hydroxylated β-Ga2O3(010), with 5.8 terminal OH and 5.8 bridging OH per nm², surface O atom (bonded to Ga, and to Ta of the adsorbate; accepting an H bond from O; 0.4 Å below the adsorbate-free surface's top heavy atom) beside the adsorbed product of the step O-H* + Ta(NMe2)5 → O-Ta(NMe2)4* + HNMe2, coverage 0.73 per nm² by r2SCAN+rVV10 (remark: the product may have lower forms) → d(O–Ga) 1.86 Å, substrate–adsorbate bond distance d(O–Ta) 1.94 Å, acceptor···H separation in the H bond accepted from O–H 1.78 Å